Simulation summary

| formula | system | theory | remark | result |
|---|---|---|---|---|
| gaseous Ru(hfac)2 | hfac: hexafluoroacetylacetonato | r2SCAN-D4//PBE0-D3(BJ) | - | energy of the singlet state above the triplet state 56.2 kJ mol⁻¹ |
| gaseous PdCp2 | - | PBE0-D3(BJ) | a ground state's spin is unsure | energy of the singlet state above the triplet state 6.9 kJ mol⁻¹ |
| gaseous Mo(NH2NH)Cl3 | - | r2SCAN-D4//ωB97X-D3(BJ) | the singlet is spin-contaminated, so the true gap may be twice this | energy of the singlet state with respect to the triplet state 39.4 kJ mol⁻¹ |
| gaseous Co(N(CH3)2)(CO)3 | - | PW6B95-D3(BJ)//ωB97X-D3(BJ) | a ground state's spin is unsure | energy of the singlet state with respect to the triplet state 17.6 kJ mol⁻¹ |